SmPd2Ga2 (space group No. 139), (110) in-plane biaxial strain of +1%; LDA; average DOS within approximately ±0.2 eV of the Fermi level: 2.406 states/eV per atom; near-E_F spin polarization: 78.62 %; max. atomic spin moment m_s: 5.462 μB; strain energy per atom: 1.745 meV atom⁻¹; mean in-plane stress σ_∥ (positive = tensile): 1.653 GPa